single Mo adatom on Au(1 ML, pseudomorphic)/Ru(0001) | RPBE (remark: the same calculation in r2SCAN+rVV10 missed its lab check on metal adatoms; the added element's arrangement is assumed) | E<sub>ads</sub> (vs. isolated atom, negative = bound): -1.778 eV
one adsorbed Ru atom on the bare (100) surface of TiN | RPBE (remark: the same calculation in r2SCAN+rVV10 missed its lab check on metal adatoms; the program warned about an electronic state) | E<sub>ads</sub> (vs. isolated atom, negative = bound): -3.147 eV